Calculated properties

At the r2SCAN+rVV10 level, a freestanding (100)-oriented monoclinic ZrO2 (P21/c) thin film with a thickness of 6 cation layers (with 2 × (O replaced by NH) on each face per 28 Å² cell) (remark: not checked against measurements; sensitive to the arrangement of H; the k-mesh can miss a band edge) shows a mean IE of the two faces of 5.76 eV, a mean electron affinity of the two faces of 1.96 eV and a computed VBM–CBM gap (counting any surface states) of 3.80 eV. According to r2SCAN+rVV10, a free-standing (101) film of 3 cation layers cut from tetragonal (P42/nmc) Hf0.5Zr0.5O2 (indexed on a 3.6 × 3.6 × 5.2 Å cell, Hf and Zr in alternate planes, with 4 H2O taken up on each face per 45 Å² cell) (remark: the same calculation in HSE06 missed its lab check; it may have no barrier to the lower form; sensitive to the arrangement of H; only metastable; the k-mesh can miss a band edge) has an ionisation energy I from bulk Ev at the face with higher E_vac of 5.86 eV and a bulk-referenced ionization potential on the side with the lower vacuum level of 5.83 eV. At the r2SCAN+rVV10 level, an isolated slab with 8 metal-atom layers built from bulk ferroelectric Pca21 HfO2 in the (011) orientation (polar axis c, with 2 H2O taken up on each face and 1 × (H⁺ taken off on the positive face and H⁺ added on the negative face) per 37 Å² cell) (remark: the same calculation in HSE06 missed its lab check; sensitive to the arrangement of H; the k-mesh can miss a band edge) shows an E_vac − E_VBM(bulk) at the positive polar surface of 7.45 eV and a depth of the bulk valence band maximum below the vacuum level of the negative polar face of 6.07 eV. According to one-shot HSE06 on r2SCAN+rVV10 orbitals and geometries, a free-standing wurtzite (P6_3mc) AlN(0001) slab with 2 cation layers (2×2 cell, with 3 × (F⁻ added on the positive face and H⁺ added on the negative face) per 33 Å² cell) (remark: not checked against measurements; sensitive to the arrangement of H; the k-mesh can miss a band edge) has an IP of the P+ surface of 9.30 eV, an E_vac − E_VBM at the negative polar surface of 4.89 eV, a depth of the conduction band minimum below the vacuum level of the positive polar face of 5.28 eV, an EA of the negatively polarized surface of 0.87 eV and a computed VBM–CBM gap (counting any surface states) of 4.02 eV. According to one-shot HSE06 on r2SCAN+rVV10 orbitals and geometries, a free-standing TiO2(101) thin film (rutile, P42/mnm, 6 cation layers) (2×1 cell, with 3 H2O taken up on each face per 50 Å² cell) (remark: this method missed its lab check; sensitive to the arrangement of H; the k-mesh can miss a band edge) has an ionisation energy I from bulk Ev at the face with higher E_vac of 6.93 eV and a bulk-referenced ionization potential on the side with the lower vacuum level of 6.86 eV.